Within r2SCAN, La$_{2}$Fe$_{2}$S$_{5}$ in Cmc2$_{1}$ is found to have a ⟨ω$_{ph}$⟩ of 180 cm⁻¹, a Debye temperature θ$_{D}$ from the average phonon frequency of 346 K, a widest gap in the phonon density of states of 10 cm⁻¹, a zero-point vibrational energy of 33.6 meV per atom and a heat capacity per unit mass at constant volume and 298 K of 0.379 kJ/(kg K).

Within r2SCAN, KCaP3O9 in P-6c2 is found to have a centroid of the K-projected phonon DOS of 116 cm⁻¹, a centroid of the Ca-projected phonon DOS of 230 cm⁻¹, a centroid of the P-projected phonon DOS of 637 cm⁻¹ and a centroid of the O-projected phonon DOS of 513 cm⁻¹.

ZnMn$_{3}$O$_{7}$ in R$\bar{3}$ was studied in r²SCAN+U, where its centroid of the Zn-projected phonon DOS equals 185 cm⁻¹, its centroid of the Mn-projected phonon DOS equals 344 cm⁻¹ and its centroid of the O-projected phonon DOS equals 495 cm⁻¹.

Within r2SCAN, Li$_{2}$B$_{10}$H$_{10}$ in P6$_{4}$22 is found to have a centroid of the Li-projected phonon DOS of 265 cm⁻¹, a centroid of the B-projected phonon DOS of 703 cm⁻¹ and a centroid of the H-projected phonon DOS of 1370 cm⁻¹.

Within r²SCAN+rVV10, La3CuSnSe7 in P63 is found to have a centroid of the La-projected phonon DOS of 103 cm⁻¹, a centroid of the Cu-projected phonon DOS of 131 cm⁻¹, a centroid of the Sn-projected phonon DOS of 148 cm⁻¹ and a centroid of the Se-projected phonon DOS of 139 cm⁻¹.

Within r2SCAN, Ti$_{2}$Ni$_{2}$AlSb in I$\bar{4}$2d is found to have a centroid of the Ti-projected phonon DOS of 234 cm⁻¹, a centroid of the Ni-projected phonon DOS of 214 cm⁻¹, a centroid of the Al-projected phonon DOS of 297 cm⁻¹ and a centroid of the Sb-projected phonon DOS of 157 cm⁻¹.

BaY$_{2}$O$_{4}$ in Cmcm was studied in r2SCAN, where its centroid of the Ba-projected phonon DOS equals 111 cm⁻¹, its centroid of the Y-projected phonon DOS equals 189 cm⁻¹ and its centroid of the O-projected phonon DOS equals 357 cm⁻¹.

NH4F·NH3 in Pca2_1, no. 29 was studied in r²SCAN+rVV10, where its centroid of the N-projected phonon DOS equals 544 cm⁻¹, its centroid of the H-projected phonon DOS equals 1715 cm⁻¹ and its centroid of the F-projected phonon DOS equals 197 cm⁻¹.

Ba$_{2}$Ag$_{2}$AsP in P$\bar{6}$m2 was studied in r²SCAN+rVV10, where its centroid of the Ba-projected phonon DOS equals 87 cm⁻¹, its centroid of the Ag-projected phonon DOS equals 94 cm⁻¹, its centroid of the As-projected phonon DOS equals 137 cm⁻¹ and its centroid of the P-projected phonon DOS equals 199 cm⁻¹.

Within r²SCAN+rVV10, In$_{8}$As$_{7}$P in F$\bar{4}$3m is found to have a ⟨ω$_{ph}$⟩ of 154 cm⁻¹, a Debye temperature θ$_{D}$ from the average phonon frequency of 296 K, a widest gap in the phonon density of states of 67 cm⁻¹, a zero-point vibrational energy of 28.7 meV per atom and a heat capacity per unit mass at constant volume and 298 K of 0.256 kJ/(kg K).

CrNbS$_{5}$ in P2$_{1}$/m was studied in r²SCAN+rVV10, where its centroid of the Cr-projected phonon DOS equals 204 cm⁻¹, its centroid of the Nb-projected phonon DOS equals 212 cm⁻¹ and its centroid of the S-projected phonon DOS equals 270 cm⁻¹.

Within r2SCAN, GdY$_{7}$O$_{12}$ in I2$_{1}$2$_{1}$2$_{1}$ is found to have a centroid of the Gd-projected phonon DOS of 147 cm⁻¹, a centroid of the Y-projected phonon DOS of 198 cm⁻¹ and a centroid of the O-projected phonon DOS of 399 cm⁻¹.

FeSbSe in P21/c was studied in r2SCAN, where its centroid of the Fe-projected phonon DOS equals 261 cm⁻¹, its centroid of the Sb-projected phonon DOS equals 145 cm⁻¹ and its centroid of the Se-projected phonon DOS equals 197 cm⁻¹.

Within r2SCAN, LiScP$_{2}$O$_{7}$ in P2$_{1}$ is found to have a centroid of the Li-projected phonon DOS of 352 cm⁻¹, a centroid of the Sc-projected phonon DOS of 291 cm⁻¹, a centroid of the P-projected phonon DOS of 646 cm⁻¹ and a centroid of the O-projected phonon DOS of 521 cm⁻¹.

X2-Sc2SiO5 in C2/c was studied in r2SCAN, where its centroid of the Sc-projected phonon DOS equals 276 cm⁻¹, its centroid of the Si-projected phonon DOS equals 597 cm⁻¹ and its centroid of the O-projected phonon DOS equals 478 cm⁻¹.

Within r2SCAN, Lu7YO12 in I212121 is found to have a centroid of the Lu-projected phonon DOS of 142 cm⁻¹, a centroid of the Y-projected phonon DOS of 209 cm⁻¹ and a centroid of the O-projected phonon DOS of 423 cm⁻¹.

Pr$_{2}$O$_{2}$Se in P$\bar{3}$m1 was studied in r2SCAN, where its centroid of the Pr-projected phonon DOS equals 140 cm⁻¹, its centroid of the O-projected phonon DOS equals 372 cm⁻¹ and its centroid of the Se-projected phonon DOS equals 142 cm⁻¹.

Within r²SCAN+rVV10, Cs$_{2}$IrBr$_{4}$Cl$_{2}$ in I4/mmm is found to have a centroid of the Cs-projected phonon DOS of 57 cm⁻¹, a centroid of the Ir-projected phonon DOS of 136 cm⁻¹, a centroid of the Br-projected phonon DOS of 114 cm⁻¹ and a centroid of the Cl-projected phonon DOS of 177 cm⁻¹.

Within r2SCAN, CaCuSeF in P4/nmm is found to have a centroid of the Ca-projected phonon DOS of 190 cm⁻¹, a centroid of the Cu-projected phonon DOS of 94 cm⁻¹, a centroid of the Se-projected phonon DOS of 143 cm⁻¹ and a centroid of the F-projected phonon DOS of 270 cm⁻¹.

Within r²SCAN+U, MgMnGe$_{2}$O$_{6}$ in C2/c is found to have a centroid of the Mg-projected phonon DOS of 324 cm⁻¹, a centroid of the Mn-projected phonon DOS of 187 cm⁻¹, a centroid of the Ge-projected phonon DOS of 297 cm⁻¹ and a centroid of the O-projected phonon DOS of 475 cm⁻¹.

Within r2SCAN, Ca$_{3}$C$_{3}$Se in P1 is found to have a centroid of the Ca-projected phonon DOS of 185 cm⁻¹, a centroid of the C-projected phonon DOS of 612 cm⁻¹ and a centroid of the Se-projected phonon DOS of 133 cm⁻¹.

Within r2SCAN, SrAu$_{2}$(SO$_{4}$)$_{4}$ in Fddd is found to have a centroid of the Sr-projected phonon DOS of 131 cm⁻¹, a centroid of the Au-projected phonon DOS of 144 cm⁻¹, a centroid of the S-projected phonon DOS of 667 cm⁻¹ and a centroid of the O-projected phonon DOS of 518 cm⁻¹.

Ba$_{4}$InSbO$_{8}$ in Cmmm was studied in r2SCAN, where its centroid of the Ba-projected phonon DOS equals 105 cm⁻¹, its centroid of the In-projected phonon DOS equals 183 cm⁻¹, its centroid of the Sb-projected phonon DOS equals 244 cm⁻¹ and its centroid of the O-projected phonon DOS equals 355 cm⁻¹.

Within r2SCAN, Mg$_{3}$N$_{2}$ in R$\bar{3}$c is found to have a centroid of the Mg-projected phonon DOS of 324 cm⁻¹ and a centroid of the N-projected phonon DOS of 476 cm⁻¹.